Calculated properties

trigonal PbSi3C4 (P3m1, no. 156) (+1.5% strain along [11-20], no Poisson relaxation) was studied in GFN1-xTB (tight binding), where its lowest ω_opt(Γ) (< 0 if imaginary) equals 91.55 1/cm.

Within PBE+D3(BJ), monoclinic ZrSnS2Se2 (P2/m, no. 10) is found to have a ⟨d⟩ from the Zr site to its 6 NNs of 2.655 Å.

Within TPSS, Hf4Si3Ge (P2/m) is found to have a near-Fermi-level density of states (DOS, window half-width ≈ 0.2 eV) of 0.450 states/eV per atom.

Within PET-OMAD-S (machine-learned potential), AlWCP (P3m1) is found to have an elastic modulus C44 of 46.53 GPa, a ν (Hill average) of 0.369, a speed of sound (longitudinal, polycrystalline) of 5.531 km s⁻¹, a transverse acoustic velocity v_T in polycrystalline form of 2.521 km s⁻¹ and a Debye temperature from elastic constants of 341.2 K.